First-principles data

K<sub>3</sub>Au<sub>3</sub>Sb<sub>2</sub> (R-3m) | r2SCAN, of the electrons alone, at long wavelengths | birefringence Δn: 0.366 | optical refractive index: 3.135
alpha-TeO2 (P41212) | HSE06, of the electrons alone, at long wavelengths | birefringence Δn: 0.119 | optical refractive index: 2.132; vs measured: size of the birefringence 0.16 (paratellurite, single crystal, at 589 nm), refractive index 2.26 (at 633 nm)
monoclinic LiYO<sub>2</sub> | HSE06, of the electrons alone, at long wavelengths | birefringence Δn: 0.026 | optical refractive index: 1.808
Sc(SCN)Cl<sub>2</sub> (Pmc2<sub>1</sub>) | r2SCAN, of the electrons alone, at long wavelengths | birefringence Δn: 0.268 | optical refractive index: 1.912
Ca(SCN)2 (C2/m) | r2SCAN, of the electrons alone, at long wavelengths | birefringence Δn: 0.562 | optical refractive index: 1.878
AsTeI (P3m1) | r2SCAN, of the electrons alone, at long wavelengths | birefringence Δn: 1.260 | optical refractive index: 3.938
BiBO3 (R-3c) | HSE06, of the electrons alone, at long wavelengths | birefringence Δn: 0.073 | optical refractive index: 2.079
inverse perovskite Sr<sub>3</sub>GeO (Pnma) | r2SCAN, of the electrons alone, at long wavelengths | birefringence Δn: 0.027 | optical refractive index: 3.381
ScIn<sub>2</sub>P<sub>3</sub>S<sub>12</sub> (I-4) | r2SCAN, of the electrons alone, at long wavelengths | birefringence Δn: 0.010 | optical refractive index: 2.321
TlBiSe<sub>2</sub> (R-3m) | r2SCAN, of the electrons alone, at long wavelengths | birefringence Δn: 0.115 | optical refractive index: 4.078
B2O3 (P32) | r2SCAN, of the electrons alone, at long wavelengths | birefringence Δn: 0.087 | optical refractive index: 1.488; vs measured: B2O3 (amorphous, glass): refractive index 1.447 (at 589 nm); B2O3 (hexagonal, P3121): size of the birefringence 0.033
LiBeF3 (Fmmm) | r2SCAN, of the electrons alone, at long wavelengths | birefringence Δn: 0.015 | optical refractive index: 1.270; vs measured: LiBeF3 (phase not stated): refractive index 1.35
TlF (Pmmn) | r2SCAN, of the electrons alone, at long wavelengths | birefringence Δn: 0.146 | optical refractive index: 2.078; vs measured: TlF (Pbcm): refractive index 2.055 (at 589 nm)
Na<sub>2</sub>HfSe<sub>3</sub> (C2/m) | r2SCAN, of the electrons alone, at long wavelengths | birefringence Δn: 0.378 | optical refractive index: 2.480
BaTi<sub>2</sub>O<sub>5</sub> (C2/m) | r2SCAN, of the electrons alone, at long wavelengths | birefringence Δn: 0.147 | optical refractive index: 2.259
K<sub>2</sub>PdAs<sub>2</sub> (Cmcm) | r2SCAN, of the electrons alone, at long wavelengths | birefringence Δn: 0.613 | optical refractive index: 2.745